{"formula": "Ti2Hf2CN", "sg": "#119", "case": "superlattice period 1 + 1", "xc": "DFT-PBEsol", "mean density of states in a window of roughly ±0.4 eV centred on EF [states/eV per atom]": 0.550}
{"formula": "Al2In2SbAs2P", "sg": "#25", "case": "superlattice period 3 + 3", "xc": "DFT-PBE", "P–neighbour distance averaged over the 4 closest atoms [Å]": 2.531}
{"formula": "Zn3Hg2CdSe3S3", "sg": "#8", "case": "superlattice period 2 + 2", "xc": "MACE-MPA-0 (machine-learned potential)", "formation enthalpy [eV per atom]": -0.5}
{"formula": "BaSrTi2O6 (BST 50/50)", "sg": "#123", "case": "superlattice period 1 + 1", "xc": "DFT-PBEsol", "atomic volume [Å^3/atom]": 12}
{"formula": "PtNiFe2B4", "sg": "#6", "case": "superlattice period 1 + 1", "xc": "DFT-PBEsol", "calculated VBM–CBM gap [eV]": 0.0}
{"formula": "MoNiCuAl", "sg": "Pmmm", "xc": "DFT-PBEsol", "formation enthalpy [eV per atom]": 0.0}
{"formula": "InGaAl2O6", "sg": "Pm", "case": "2 + 2 superlattice", "xc": "optB86b-vdW", "remark": "doubtful", "reciprocal of the direction-averaged inverse hole effective mass [mₑ]": 1.358}
{"formula": "Tl2O (thallous oxide)", "case": "two-dimensional crystal, double layer, interlayer rotation 180°, Tl–Tl eclipsed across the interface", "xc": "DFT-r2SCAN", "conduction band minimum below the vacuum level [eV]": 3.9}
{"formula": "Pb2Sn2S2SeTe", "sg": "#6", "case": "superlattice period 4 + 4", "xc": "PET-OMAD-S (machine-learned potential)", "formation enthalpy [eV per atom]": -0.4}
{"formula": "Co2IrPdSi4", "sg": "#6", "case": "superlattice period 2 + 2", "xc": "PET-OMat-S (machine-learned potential)", "formation enthalpy [eV per atom]": -0.6}
{"formula": "CuNi", "sg": "#164", "xc": "DFT-PBE", "formation enthalpy [eV per atom]": 0.0}
{"formula": "SnGeTe2", "sg": "#156", "case": "superlattice period 3 + 3", "xc": "DFT-PBEsol", "atomic volume [Å^3/atom]": 29}
{"formula": "wurtzite aluminium arsenide", "xc": "DFT-HSE06", "calculated VBM–CBM gap [eV]": 2.4, "expt.": "AlAs (F-43m): band gap = 2.16 eV (approximate)"}
{"formula": "GaInS2", "case": "two-dimensional crystal, double layer, 180° relative rotation, S facing a hollow of the other layer", "xc": "PET-OMAD-S+D3(BJ) (machine-learned potential)", "interlayer binding energy of the bilayer [J/m²]": 0.449}
{"formula": "WMoSe2Te2", "sg": "P3m1", "xc": "DFT (LDA)", "atomic volume [Å^3/atom]": 21}
{"formula": "Al3AsSb2", "sg": "#156", "xc": "DFT-PBE", "reciprocal of the direction-averaged inverse hole effective mass [mₑ]": 0.167}
{"formula": "MoTe2", "case": "sheet, two layers, turned 180°, Te over Te", "xc": "rev-vdW-DF2", "conduction band minimum below the vacuum level [eV]": 4.0}
{"formula": "LaPtGe", "sg": "I41md", "xc": "DFT-r2SCAN", "atomic volume [Å^3/atom]": 23}
{"formula": "BiSbSeTe2", "case": "two-dimensional crystal", "xc": "DFT (LDA)", "remark": "doubtful", "IP [eV]": 5.4}
{"formula": "ScSbSeTe2", "case": "two-dimensional crystal", "xc": "r2SCAN+rVV10", "remark": "doubtful", "conduction band minimum below the vacuum level [eV]": 4.8}
{"formula": "Ta4CN2", "sg": "#119", "xc": "PET-OMat-S (machine-learned potential)", "modulus of rigidity (Hill average) [GPa]": 185.8, "E_VRH [GPa]": 463.5, "elastic constant C11 [GPa]": 666.1, "elastic constant C12 [GPa]": 112.4, "elastic constant C13 [GPa]": 149.0, "elastic constant C33 [GPa]": 596.8}
{"formula": "CaMgAsBr", "sg": "Pmm2", "xc": "PET-OMat-S (machine-learned potential)", "bulk modulus [GPa]": 23}
{"formula": "MgSO", "sg": "#160", "xc": "DFT-PBEsol", "atomic volume [Å^3/atom]": 14}
{"formula": "VHfTaC2", "sg": "#160", "xc": "DFT-r2SCAN", "formation enthalpy [eV per atom]": -0.7}